Computed values

GaBAl6N8 in Cm; DFT (PBE) (remark: doubtful: the cell and its end members may not have kept one structure); excess enthalpy over a mechanical mixture of Cm GaAl3N4 and Cm BAl3N4 11.51 meV atom⁻¹